{"formula": "bare W(110)", "case": "pinacolborane adsorbed, 1.13 nm² cell, gas at 10 Pa", "xc": "transition-state theory on rev-vdW-DF2//r2SCAN+rVV10", "remark": "this method missed its lab check on desorption", "log10 of the equilibrium fractional coverage by the intact molecule at 250 °C, ignoring reactions": 0.0}
{"formula": "breakdown of Al(CH₃)₃ already adsorbed on rhodium (111) into Al(CH₃)₂* and CH₃*", "xc": "rev-vdW-DF2", "d(Al–C) at the transition state for the bond being cleaved [Å]": 2.46, "magnitude of the imaginary vibrational wavenumber at the saddle point, slab kept rigid [1/cm]": 29, "total net Bader charge of the adsorbed species in the TS geometry [e]": 0.82, "ΔE_ZPE‡ for the forward reaction [eV]": -0.01}
{"formula": "Si monovacancy near the interface between Si₃N₄ and Si(001)", "case": "2.5 Å into Si from interface 2, 4-fold Si-coordinated site", "xc": "HSE", "remark": "one site in one model", "total spin magnetic moment (q = -1) [μB]": 1, "nearest Si–Si spacing across the vacancy for q = -1 [Å]": 2.50, "max. Hirshfeld spin per atom (Si, q = -1) [μB]": 0.39}
{"formula": "hydroxylated monoclinic ZrO2(-111), with 4.5 bridging OH per nm²", "case": "reaction [C4H11O3P]* + Ru(tmm)(CO)3 → [C4H11O3P]Ru(tmm)(CO)2* + CO (Ru(tmm)(CO)3 = tricarbonyl(trimethylenemethane)ruthenium) at a full inhibitor layer of butylphosphonic acid (bound by BuPO3H2 + OH* → PC4H10O3* + H2O; 4.5 per nm²), 1.33 nm² cell", "xc": "optB88-vdW//r2SCAN+rVV10", "remark": "not checked against measurements; an unconfirmed saddle; the reference layer relaxed to a lower form", "energy of the transition state with respect to the separated reactants [eV]": 1.29, "activation energy from the adsorbed state [eV]": 2.08}
{"formula": "e + CH₂Br → H + CHBr+ + 2e (dissociative ionization, gas phase)", "xc": "CCSD(T)//ωB97X-D3(BJ)", "remark": "not checked against measurements", "thermochemical onset at 0 K [eV]": 13.29}
{"formula": "an isolated pair of neutral Ar and Zn atoms", "case": "lowest electronic state found, relative to the separate atoms", "xc": "scalar-relativistic PBE0", "remark": "not checked against measurements", "V(r = 1.1 Å) [eV]": 54.37, "V(r = 1.2 Å) [eV]": 36.64, "V(r = 1.3 Å) [eV]": 24.78, "V(r = 1.4 Å) [eV]": 16.89, "V(r = 1.5 Å) [eV]": 11.66, "V(r = 1.6 Å) [eV]": 8.186}
{"formula": "overall reaction Ru(PF₃)₅(g) + 15 H₂(g) → Ru(s) + 5 PH₃(g) + 15 HF(g)", "xc": "CCSD(T) with measured sublimation enthalpies", "reaction enthalpy at 298 K [eV]": 9.10}
{"formula": "intermediate in the aqueous oxidation of the Ge-H bond of Ge(SiH3)2(OH)-H (a cluster model of SiGe) by HO2⁻", "case": "3 further explicit waters, etchant at 1 mol/L, multistep oxidation; at this point: adduct", "xc": "ωB97M-V/SMD//B3LYP-D4", "Wiberg bond index of the Ge–H bond to the leaving group": 0.92, "net atomic charge of the germanium centre from intrinsic atomic orbitals [e]": 0.50, "IAO charge q(H) of the leaving atom [e]": -0.11}
{"formula": "bare (0001)-oriented cobalt surface", "case": "C atom (bonded to 3 H and N; one of 2 alike) of intact adsorbed SiMe3(NMe2), θ = 1.19 nm⁻²", "xc": "PBEsol ΔSCF on r2SCAN+rVV10 geometries", "remark": "not checked against measurements", "C 1s core-level shift vs. C bound to 3 H and N in gas-phase DMATMS after adding the work function of the adsorbate-free surface [eV]": -0.63}
{"formula": "product complex of the gas-phase reaction Al(CH3CH(CH3)O)(CH3)2 + Si(OH)2(OSiH3)2 → Al(OSi(OH)(OSiH3)2)(CH3)2 + CH3CH(CH3)OH", "case": "singlet; second reactant: a molecular model of a geminal silanol; surface modeled: silica", "xc": "ωB97X-D3(BJ)", "d(H–O) for the bond formed by the reaction [Å]": 0.99, "MBO(H–O) for the bond formed during the reaction": 0.88}
{"formula": "gaseous RhO3⁺", "case": "triplet, cation of: rhodium trioxide", "xc": "B2GP-PLYP-D3(BJ)//ωB97X-D3(BJ)", "remark": "the singlet is spin-contaminated, so the true gap may differ much; a ground state's spin is unsure", "E_el(S = 0) − E_el(S = 1) [eV]": 0.11}
{"formula": "TaN(100) (cubic, clean, distorted)", "case": "surface Ta atom (bonded to 5 N, and to Si of the adsorbate; 0.5 Å below the adsorbate-free surface's top heavy atom; one of 2 alike) beside reacted Si2H6 (split into 2 × SiH3 (on Ta)), θ = 0.65 nm⁻²", "xc": "r2SCAN ΔSCF on r2SCAN+rVV10 geometries", "remark": "its lab check passed, but had no case like this; the thin slab distorts; the surface is metastable, as it has a lower form; the slab is probably too thin, so it may be 0.4 eV off; its calibration, in a metal, may not carry over; other products may be lower", "E_B(Ta 4f7/2) (E_F = 0, calibrated to one experimental line) [eV]": 23.60}
{"formula": "low-density non-crystalline InGaZnO₄ (mass density 4.75 g/cm³)", "case": "O atom (bonded to 2 In and 2 Zn; 2.98 Å from the defect) at an O vacancy (charge 0; the missing O was bonded to 2 In, 1 Ga and 1 Zn; nearest metals Ga at 2.0 Å, Zn at 2.5 Å, In at 2.6 Å, In at 2.9 Å and Zn at 3.3 Å)", "xc": "LAK on r2SCAN geometries", "remark": "such values missed their lab check; a learned potential made the glass; the sign means little, as η is near 1", "¹⁷O C_Q [MHz]": -2.44}
{"formula": "tricarbonyl(2,3-dimethylbutadiene)ruthenium adsorbed on α-cristobalite SiO2(101) with 2.4 OSiMe3 and 2.4 OH per nm²", "case": "not dissociated, surface concentration 0.61E14 cm-2", "xc": "r2SCAN+rVV10", "remark": "distant slab atoms move, so it may depend on the cell's size; one of several forms of this termination", "surface deformation energy [eV]": 0.04, "energy cost of distorting the adsorbate from its free geometry to its adsorbed geometry [eV]": 0.01, "ΔE_int of the deformed adsorbate and slab [eV]": -0.66, "nonlocal dispersion contribution to the adsorption energy [eV]": -0.46}
{"formula": "C on Si's site near the interface of nitrided SiO2 on 4H-SiC(11-20)", "case": "3.7 Å into the 4H-SiC from interface 2, at a site bonded to 4 C", "xc": "HSE", "remark": "one site in one model", "total spin magnetic moment (q = +1) [μB]": 1, "closest-neighbor bond length of the C atom, to another C, charge state +1 [Å]": 1.509, "IAO partial charge on C (charge state +1) [e]": 0.19, "max. Hirshfeld spin per atom (C, q = +1) [μB]": 0.57}
{"formula": "monoclinic HfO₂", "case": "Hf-site Au, charge 0, spin 1/2, about C1 symmetry, nucleus: Hf with 7 O at 2.07 to 2.16 Å, 2.07 Å from the atom with the most spin", "xc": "HSE", "remark": "this charge is never the stable one; the isotropic part lacks core polarization", "A_iso(¹⁷⁷Hf) [MHz]": -23.8, "¹⁷⁷Hf anisotropic hyperfine parameter b (A∥ = a + 2b) [MHz]": 0.66}
{"formula": "bare RuAl(110) surface", "case": "O atom (bonded to H and C) of intact adsorbed hexafluoroacetylacetone (enol), θ = 1.00 nm⁻²", "xc": "r2SCAN+rVV10", "d(O–H) [Å]": 0.97, "d(O–C) [Å]": 1.42, "vertical position with respect to the top non-H surface atom prior to adsorption [Å]": 2.5}
{"formula": "2×1 reconstruction of Si(100) with one H at each end of every dimer", "case": "ordered monolayer of the alkene C14H25F3 (Si-H* + R-CH=CH2 → Si-CH2CH2R*, R = 12,12,12-trifluorododecyl), 3.38 × 10¹⁴ molecules/cm², 2 per cell", "xc": "rev-vdW-DF2", "gauche defect count of the molecular tails [per cell]": 0, "average number of bonds to the surface [per molecule]": 1, "bond length ⟨r(C_mol–Si_surf)⟩ [Å]": 1.92}
{"formula": "van der Waals stack of 4 WS₂ layers ordered AbA, BcB, CaC, AbA from the bottom up", "case": "site order bottom to top, uppercase = anion, symmetric double-gate doping, T_el = 300 K, fixed ions", "xc": "rev-vdW-DF2", "remark": "not checked against measurements", "proportion of carriers residing in layer 1 from the bottom for a total sheet electron density of 0.3×10¹³ cm⁻²": 0.33, "proportion of carriers residing in layer 2 from the bottom for a total sheet electron density of 0.3×10¹³ cm⁻²": 0.40, "proportion of carriers residing in layer 3 from the bottom for a total sheet electron density of 0.3×10¹³ cm⁻²": 0.22, "proportion of carriers residing in layer 4 from the bottom for a total sheet electron density of 0.3×10¹³ cm⁻²": 0.06, "proportion of carriers residing in layer 1 from the bottom for a total sheet electron density of 1×10¹³ cm⁻²": 0.32, "proportion of carriers residing in layer 2 from the bottom for a total sheet electron density of 1×10¹³ cm⁻²": 0.37}
{"formula": "gas-phase ion-pair formation e⁻ + CF3CH=CHF → CF3CCHF⁺ (rearranged) + H⁻ + e⁻", "case": "parent molecule: (E)-1,3,3,3-tetrafluoropropene", "xc": "CCSD(T)//ωB97X-D3(BJ)", "remark": "not checked against measurements", "thermochemical onset at 0 K [eV]": 12.16}
{"formula": "SiH3(NMe2) adsorbed on bare β-Mo2N(001)", "case": "coverage 0.69 per nm², intact", "xc": "r2SCAN+rVV10", "remark": "partly dissociated, with a bond stretched by over 18%; the surface is metastable, as it has a lower form; at best metastable, as a reacted form is lower in r2SCAN+rVV10", "surface deformation energy [eV]": 0.63, "energy cost of distorting the adsorbate from its free geometry to its adsorbed geometry [eV]": 4.06, "ΔE_int of the deformed adsorbate and slab [eV]": -8.21, "nonlocal dispersion contribution to the adsorption energy [eV]": -0.59}
{"formula": "Pt(CH3) adsorbed on Si-terminated PtSi(011) (axes b < a < c)", "xc": "rev-vdW-DF2", "remark": "this method missed its lab check", "formation energy E_f with respect to solid platinum and gaseous CH₄ and H₂ [eV]": 0.47}
{"formula": "cubic O₃Y₂", "case": "Y-site Nb, Wyckoff 8a site with 6 O neighbours, mean distance 2.28 Å, under the most favourable growth conditions, Δμ_Nb = 0 eV and Δμ_Y = -2.95 eV relative to the elemental phases", "xc": "r2SCAN with HSE06 band edges", "remark": "not checked against measurements", "formation energy at the VBM for charge state +2 [eV]": -6.71, "formation energy at the VBM for charge state +1 [eV]": -3.01, "formation energy at the VBM for charge state 0 [eV]": 1.51, "formation energy at the VBM for charge state -1 [eV]": 6.53, "energy of defect formation with the Fermi level at the gap centre [eV]": -1.05}
{"formula": "SiMe3(OMe) adsorbed on 4H-SiC(0001), with one OH on each top Si atom", "case": "not dissociated, surface concentration 1.02E14 cm-2", "xc": "r2SCAN+rVV10", "remark": "an idealized termination", "total Bader charge summed over the adsorbate atoms, net of nuclear charge [e]": 0.03, "shift in the local vacuum level above the surface upon adsorption [eV]": -0.44}
{"formula": "gaseous ZrF2(NH2)", "case": "name: amidodifluorozirconium", "xc": "binary-encounter-Bethe (BEB) theory on Hartree-Fock orbitals with an ωB97M-V threshold", "remark": "not checked against measurements; Hartree-Fock's electronic state may differ from DFT's", "peak total electron-impact ionisation cross-section [Å²]": 8.39, "electron energy at the ionization cross section maximum [eV]": 92}
{"formula": "non-crystalline HfO₂ layer over a non-crystalline In₃GaZn₂O₈ underlayer", "case": "added N atom (bonded to 1 H at 1.01 Å, 1 O at 1.43 Å, 1 Zn at 1.94 Å and 1 In at 2.12 Å; 2.0 Å into the amorphous In3GaZn2O8 from the interface) at N on O's site with added H (charge +2; 1.6 Å into the amorphous In3GaZn2O8 from the interface) in a stack", "xc": "HSE", "remark": "one small model of the interface; includes a wider rearrangement of the stack; a lower structure may be missing", "ground-state N partial charge from intrinsic atomic orbitals [e]": -0.63}
{"formula": "gas-phase reaction SiCl3(CH2CH2CH3) + Si(OH)(NH2)3 → Si(NH2)3(OSiCl2(CH2CH2CH3)) + HCl", "case": "second reactant: a molecular model of a silanol on nitride; surface modeled: silicon nitride", "xc": "r2SCAN-D4//ωB97X-D3(BJ)", "remark": "not checked against measurements; part of the path wasn't followed, so the barrier may be higher", "ΔH‡ (298 K, singlet path, vs. separated reactants) [kJ/mol]": 34.1}
{"formula": "an O vacancy near the interface of amorphous Al2O3 on amorphous SiO2", "case": "5.9 Å into the amorphous SiO2 from interface 2, at a site bonded to 2 Si", "xc": "r²SCAN", "remark": "one site in one model; shallow levels aren't counted", "thermodynamically stable charge state with E_F at the valence band maximum of amorphous Al₂O₃ [e]": 2, "q(E_F = E_CBM), a-Al₂O₃ [e]": 0.00}
{"formula": "Ni₂Si", "sg": "Pnma, no. 62", "case": "off-center B on the Ni site, Wyckoff 4c site of Ni, shortest interatomic distance 2.29 Å (to Si)", "xc": "LAK + defect scattering theory", "remark": "not checked against measurements; a host atom left its site as it relaxed; another form has nearly the same energy", "orientationally averaged specific residual resistivity (dilute limit) [μΩ cm per at.%]": 30.2}
{"formula": "Cu", "sg": "Fm-3m, no. 225", "case": "self-supporting film (orientation (111), thickness 0.62 nm), 3 layers of atoms, upper face decorated with ordered nitrogen adatoms at an areal density of 9 nm⁻²", "xc": "r²SCAN", "remark": "not checked against measurements; the adsorbed layer is unstable against desorbing as molecules", "adsorption energy per N atom relative to ½ N₂ (negative = bound, no ZPE) [eV]": 1.91}
{"formula": "dissociation of adsorbed CH₂CCHCC into adsorbed CHCCHCC and H on the Al/Rh-terminated RhAl(110) surface", "xc": "harmonic transition-state theory on r2SCAN+rVV10//rev-vdW-DF2", "remark": "the same calculation in rev-vdW-DF2 missed its lab check on barriers", "log10 of the rate constant of the forward reaction in s⁻¹ at 200 °C": 9.9, "log10 of the rate constant of the forward reaction in s⁻¹ at 300 °C": 10.6, "log10 of the rate constant of the forward reaction in s⁻¹ at 400 °C": 11.1, "log10 of the backward rate constant in site⁻¹ s⁻¹ at 300 °C and unit coverages": 6.7}
{"formula": "rhombohedral AlLaO₃", "case": "oxygen divacancy, lowest-energy structure taken separately for each charge", "xc": "r²SCAN", "remark": "rough, as the host's stress is far from linear; a doubtful electronic state; not checked against measurements", "lowest eigenvalue of the elastic dipole tensor in charge state +2, with the Fermi level at the VBM (positive for lattice expansion) [eV]": -3.6, "second-largest principal value of the elastic dipole tensor P_ij at q = +2 with the Fermi level at the valence band edge (positive sign for expansion) [eV]": 0.7, "largest principal value of the elastic dipole tensor in charge state +2 with the Fermi level at the VBM (positive for lattice expansion) [eV]": 2.3}